Simulation summary

Calculations on dilithium peroxide in No. 136 with PBEsol yield a median of the optical transition energies of 9.285 eV.